Ga3Zr2 (Cmcm) by HSE → density of states within about 0.2 eV of the Fermi level 0.359 states/eV per atom, shear modulus (Hill average) 73.58 GPa, Young's modulus (Hill average) 182.8 GPa, Poisson's ratio (Hill average) 0.242, longitudinal speed of sound in a polycrystal 5.525 km/s, transverse speed of sound in a polycrystal 3.223 km/s
HfZr2Cu (P4/mmm) by PBEsol+SOC → density of states within about 0.2 eV of the Fermi level 0.783 states/eV per atom
L10 AuCu (P4/mmm), +1.6% uniaxial strain along [110], other dimensions held by HSEsol → density of states within about 0.2 eV of the Fermi level 0.246 states/eV per atom
MoCo2Ti (I4/mmm), at 10 GPa by WC → density of states within about 0.2 eV of the Fermi level 1.079 states/eV per atom, mean Fermi velocity 3.452 10⁵ m/s